formula; case; method; remark; result
gaseous CuH(dmap); name: (1-dimethylamino-2-propoxo)hydridocopper; ωB97M-V without VV10//ωB97X-D3(BJ); not checked against measurements; α_iso (static, electronic) 15.6 Å^3
the reaction cyclo[C(CH2CH3)(O)CHCCHCH]* → CH3CH2C(O)CHCCHCH* on Ir(211); -; harmonic transition-state theory on RPBE//rev-vdW-DF2; -; "log₁₀ of the forward rate constant kf (s⁻¹) at 200 °C 5.0; log₁₀ of the forward rate constant kf (s⁻¹) at 300 °C 6.5; log₁₀ of the forward rate constant kf (s⁻¹) at 400 °C 7.6; log10(k_−1/s⁻¹), reverse step, T = 300 °C -1.4"